{"compound": "chalcopyrite MgSnAs2", "space_group": "I-42d", "method": "DFT-HSE06", "E_f [eV/atom]": -0.40}
{"compound": "LuMoO4Br", "space_group": "P-1", "system": "+0.8% axial strain in the [001] direction", "method": "DFT-HSE06", "mean atomic volume [Å³/atom]": 17.4}
{"compound": "TaTiWMo", "space_group": "P4mm", "method": "PET-OMat-S (machine-learned potential)", "polycrystalline shear modulus in the Voigt-Reuss-Hill approximation [GPa]": 28.80, "Young's modulus E in the Hill approximation [GPa]": 82.35, "single-crystal elastic constant C11 [GPa]": 266.4, "single-crystal elastic constant C12 [GPa]": 159.6, "single-crystal elastic constant C13 [GPa]": 160.3, "single-crystal elastic constant C33 [GPa]": 264.2}
{"compound": "Sn2Si3C4Ge", "space_group": "R3m", "system": "at 6 GPa", "method": "MS-PBEl", "mean atomic volume [Å³/atom]": 14.0}
{"compound": "Hf3Zr", "space_group": "Pmm2", "system": "on the lattice of Sc3Zr", "method": "DFT-r2SCAN", "electron-phonon resistivity at 300 K [uOhm cm]": 38.5}
{"compound": "A15 Nb3Bi", "method": "HSEsol", "calculated VBM–CBM gap [eV]": 0.00, "experiment": "band gap = 0 eV (A15, a metal, no gap)"}
{"compound": "MnGa4", "space_group": "Im-3m", "system": "at 8 GPa", "method": "DFT-r2SCAN", "magnetization M [μ_B/atom]": 0.00}
{"compound": "Ca2HfZr3Ir4", "space_group": "C222", "method": "DFT-r2SCAN", "E_f [eV/atom]": -0.79}
{"compound": "CuAg2In", "space_group": "I4/mmm", "method": "DFT-r2SCAN", "a-axis length [angstrom]": 4.033, "unit cell dimension c [angstrom]": 8.300, "mass density [g/cm3]": 9.693, "avg. NN distance rNN [angstrom]": 2.852}
{"compound": "TaNb2SiC4", "space_group": "P3m1", "system": "at 4.5 GPa", "method": "PET-OMat-S (machine-learned potential)", "remark": "without LO-TO splitting", "highest phonon wavenumber at q = 0 (without LO–TO splitting) [1/cm]": 708}
{"compound": "Sc2N", "space_group": "P6_3mc", "method": "DFT (LDA)", "single-crystal elastic constant C33 [GPa]": 201.8, "single-crystal elastic constant C44 [GPa]": 28.87, "Poisson's ratio (Voigt–Reuss–Hill average)": 0.281, "polycrystalline P-wave velocity [km s⁻¹]": 7.043, "isotropic aggregate VS [km s⁻¹]": 3.887, "Debye temperature (elastic) [K]": 520.3}
{"compound": "CaPbCl2I2", "space_group": "P-1", "method": "r²SCAN+rVV10", "hole effective mass (harmonic mean over directions) [m₀]": 1.405, "polycrystalline shear modulus in the Voigt-Reuss-Hill approximation [GPa]": 5.03, "Young's modulus E in the Hill approximation [GPa]": 13.47, "Poisson's ratio (Voigt–Reuss–Hill average)": 0.339, "polycrystalline P-wave velocity [km s⁻¹]": 2.155}